Calculations on rhombohedral Fe₈Al₃(0001) surface (space group R3̄m) with r2SCAN yield a surface energy of 1.9 J/m2.
Calculations on huntite-type dysprosium aluminium borate(101̄0) surface with r2SCAN yield a surface energy of 1.7 J/m2.
With r2SCAN, we obtain for tetragonal Hf₂IrN₂(001) surface (space group I4/mmm) a surface energy of 1.6 J/m2.
Calculations on rhombohedral molybdenum triboride(101̄1) surface (space group R3̄m) with r2SCAN yield a surface energy of 2.8 J/m2.
With r2SCAN, we obtain for monoclinic Pr₆N₅(010) surface (space group C2/m) a surface energy of 1.1 J/m2.
With r2SCAN, we obtain for the (001) surface of MgNiAl3 (space group P4/mmm) (no spin) a surface energy of 1.0 J/m2.
With r2SCAN, we obtain for orthorhombic NbAl₂(013) surface (space group Pnma) a surface energy of 1.7 J/m2.
Calculations on orthorhombic SrCo₂Ga₃(110) surface (space group Cmcm) with r2SCAN yield a surface energy of 1.1 J/m2.
Calculations on monoclinic Hf₂V₂C₃(001) surface (space group C2/m) with r2SCAN yield a surface energy of 2.5 J/m2.
With r2SCAN, we obtain for the (02-21) surface of SrSi4O9 (space group P321) a surface energy of 1.3 J/m2.
With r2SCAN, we obtain for the (110) surface of Th3In2C (space group P4132) a surface energy of 1.0 J/m2.
With r2SCAN, we obtain for cubic Ca₆ZrS₈(100) surface (space group Fm3̄m) a surface energy of 0.5 J/m2.